Calculated properties

Compound, Space group, System, Functional, Remark, Result
4H-SiC with SiO2 films on its polar faces (model 4), -, "C atom (bonded to 1 N at 1.56 Å and 3 Si at 1.93 to 1.95 Å; bonded to the added N; 1.3 Å into the 4H-SiC from the interface at the Si face (0001) of 4H-SiC) at a C dangling bond (backed by three C, a C on a Si site of the top layer) with N in place of the C (charge 0; 0.9 Å into the 4H-SiC from the interface at the Si face (0001) of 4H-SiC) in a stack", HSE06 ΔSCF, atoms' shifts narrowly missed their lab check; one small model of the interface, EB(C 1s) − ⟨EB⟩(C 1s inside defect-free 4H-SiC) 1.28 eV
amorphous SiO2 surface with OH at an areal density of 4.1 nm⁻², -, "C atom (in C6H6N; bonded to H and 2 C; one of 5 alike) of the adsorbed product of the step OH* + aniline → NHPh* + H2O, coverage 0.69 per nm²", HSE06 ΔSCF on r2SCAN+rVV10 geometries, "not checked against measurements; one small patch, and a learned potential made the glass; the surface is metastable, as it has a lower form; the product may have lower forms", "core-level C 1s binding-energy shift (relative to C bonded to H and 2 C in gaseous aniline, 1.39 and 1.40 Å from its heavy neighbours) 0.13 eV"
"hydroxylated monoclinic HfO2(001), with 7.6 bridging OH per nm²", -, "C atom (in C9H24HfN3; bonded to 3 H and N; one of 3 alike) of the adsorbed product of the step O-H* + Hf(NEtMe)4 → O-Hf(NEtMe)3* + HNEtMe, coverage 0.95 per nm²", HSE06 ΔSCF on r2SCAN+rVV10 geometries, not checked against measurements; the product may have lower forms, C 1s binding energy shift vs. C bound to 3 H and N in gaseous TEMAH -0.60 eV
Si-terminated bare CoSi2(111) surface (outermost trilayer Si-Co-Si), -, "C atom (in CH3; bonded to 3 H, and to Si of the surface) of reacted AlMe2(OiPr) (split into C4H10AlO (on Co and Si) and CH3 (on Si)), coverage 0.91 per nm²", RPBE ΔSCF on r2SCAN+rVV10 geometries, not checked against measurements; other products may be lower, "ΔBE (C 1s, adsorbate-free surface WF added) vs. C bonded to 3 H and Al in the gas-phase DMAI monomer, AlMe2(OiPr) -0.98 eV"
clean Ru(0001) surface, -, "C atom (in C2H6N; bonded to 3 H and N; one of 2 alike) of reacted W(NtBu)2(NMe2)2 (split into C10H24N3W (on Ru) and C2H6N (on Ru)), coverage 0.63 per nm²", PBEsol ΔSCF on r2SCAN+rVV10 geometries, not checked against measurements; other products may be lower, "core-level C 1s binding-energy shift (relative to C bonded to 3 H and N in gaseous W(NtBu)2(NMe2)2, after adding the adsorbate-free surface's work function) -0.69 eV"
clean Ir(111) surface, -, "C atom (in C9H17N2Zr; bonded to H, 2 C and Zr; one of 5 alike) of reacted ZrCp(NMe2)3 (split into C9H17N2Zr (on Ir) and C2H6N (on Ir)), coverage 0.98 per nm²", PBEsol ΔSCF on r2SCAN+rVV10 geometries, "not checked against measurements; other products may be lower; a charge-transfer final state, so the main line may lie higher", "core-level C 1s binding-energy shift (relative to C bonded to H, 2 C and Zr in gaseous ZrCp(NMe2)3, after adding the adsorbate-free surface's work function) 0.46 eV"
α-Al2O3, R-3c, "C on Al's site next to F on O's site, charge 0, atom: C with 3 O at 1.49 to 1.52 Å and 1 Al at 2.11 Å, part of the defect", HSE06 ΔSCF on r2SCAN geometries, such values missed their lab check, C 1s core-level binding energy shift relative to substitutional C on the Al site in charge state +1 -4.55 eV
clean Mo(110) surface, -, "C atom (bonded to 3 H and N; one of 8 alike) of intact adsorbed Ti(NMe2)4, coverage 0.89 per nm²", RPBE ΔSCF on r2SCAN+rVV10 geometries, "not checked against measurements; the hole is probably overscreened in this small cell; a charge-transfer final state, so the main line may lie higher", "XPS chemical shift of C 1s relative to carbon bonded to 3 H and N in gaseous tetrakis(dimethylamido)titanium, corrected by adding the adsorbate-free substrate's work function -0.17 eV"
clean Cu(111) surface, -, "C atom (bonded to 2 H, C and Si) of intact adsorbed Si(nPr)(OMe)3, coverage 0.67 per nm²", r2SCAN ΔSCF on r2SCAN+rVV10 geometries, not checked against measurements; the hole is probably overscreened in this small cell, "core-level C 1s binding-energy shift (relative to C bonded to 2 H, C and Si in gaseous Si(nPr)(OMe)3, after adding the adsorbate-free surface's work function) 0.05 eV; final-state (screening) part of the C 1s shift (relative to C bonded to 2 H, C and Si in gaseous Si(nPr)(OMe)3, after adding the adsorbate-free surface's work function) -1.40 eV"
(111)-oriented TiN with O on every N site of the next growth layer and H attached to one of every three such O atoms, -, "C atom (bonded to 3 H and O; one of 4 alike) of intact adsorbed Hf(OMe)4, coverage 1.08 per nm²", r2SCAN ΔSCF on r2SCAN+rVV10 geometries, not checked against measurements; an idealized termination; the hole is probably overscreened in this small cell, "core-level C 1s binding-energy shift (relative to C bonded to 3 H and O in gaseous Hf(OMe)4, after adding the adsorbate-free surface's work function) -0.85 eV; final-state (screening) part of the C 1s shift (relative to C bonded to 3 H and O in gaseous Hf(OMe)4, after adding the adsorbate-free surface's work function) -1.20 eV"
clean Rh(111) surface, -, "C atom (bonded to H, C and 2 Co) of intact adsorbed dicobalt hexacarbonyl tert-butylacetylene, coverage 1.01 per nm²", RPBE ΔSCF on r2SCAN+rVV10 geometries, "not checked against measurements; at best metastable, as a reacted form is lower", "core-level C 1s binding-energy shift (relative to C bonded to H, C and 2 Co in gaseous CCTBA, after adding the adsorbate-free surface's work function) -1.55 eV"
β-Si3N4(0001) termination carrying 6.0 NH2 + 6.0 NH per nm², -, "C atom (in C2F3O2, which has no bond to the surface; bonded to 2 O and C) of reacted CF3COOH (split into C2F3O2 (with no bond to the surface) and H (on N)), coverage 0.67 per nm²", r2SCAN ΔSCF on r2SCAN+rVV10 geometries, "not checked against measurements; other products may be lower; less sure, as electrons probably drifted into a level that the hole pulls down", C 1s BE shift (reference: C attached to C and 2 O in CF3COOH vapor) -4.01 eV; C 1s final-state shift vs. C with 2 O and one C as nearest neighbors in CF3COOH vapor -1.47 eV
4H-silicon carbide, -, "pair made of the C self-interstitial and a Si-on-C antisite defect, 4H polytype, charge 0, on the C site with 4 Si at 1.89 Å, atom: C with 1 C at 1.49 Å and 3 Si at 1.77 to 1.86 Å, part of the defect", r2SCAN ΔSCF, "such values missed their lab check; less sure, as charge may have moved towards the hole", C 1s BE shift referenced to the mean over C sites in the pristine host -0.56 eV; final-state term of the C 1s CLS (referenced to the mean of all C sites in the defect-free bulk) -0.32 eV
"Si(100)-(2×1), with one H on each dimer atom", -, "C atom (in C6H15O3Si; bonded to 2 H, O and C; one of 3 alike) of the adsorbed product of the step Si-H* + Si(OEt)4 → Si-Si(OEt)3* + EtOH, coverage 0.85 per nm²", r2SCAN ΔSCF on r2SCAN+rVV10 geometries, not checked against measurements; the product may have lower forms, "core-level C 1s binding-energy shift (relative to C bonded to 2 H, O and C in gaseous Si(OEt)4) -0.94 eV; initial-state part of the C 1s shift (relative to C bonded to 2 H, O and C in gaseous Si(OEt)4) 0.50 eV; final-state (screening) part of the C 1s shift (relative to C bonded to 2 H, O and C in gaseous Si(OEt)4) -1.44 eV"
clean (110)-oriented RuAl surface, -, "C atom (bonded to 2 H, C and Ga, and to Ru of the surface) of intact adsorbed GaEt3, coverage 1.00 per nm²", PBEsol ΔSCF on r2SCAN+rVV10 geometries, "not checked against measurements; partly dissociated, with a bond stretched by over 18%; at best metastable, as a reacted form is lower", "core-level C 1s binding-energy shift (relative to C bonded to 2 H, C and Ga in gaseous GaEt3, after adding the adsorbate-free surface's work function) -1.10 eV"
clean W(110) surface, -, "C atom (in C4H10Ga; bonded to 3 H and C; C-C 1.53 Å) of reacted GaEt3 (split into C4H10Ga (on W) and C2H5 (on W)), coverage 0.88 per nm²", r2SCAN ΔSCF on r2SCAN+rVV10 geometries, "not checked against measurements; other products may be lower; a charge-transfer final state, so the main line may lie higher", "C 1s core-electron binding energy shift (ΔCEBE) from C bonded to 3 H and C in an isolated GaEt3 molecule, with the adsorbate-free slab's work function added -0.77 eV; final-state (screening) part of the C 1s shift (relative to C bonded to 3 H and C in gaseous GaEt3, after adding the adsorbate-free surface's work function) -1.76 eV"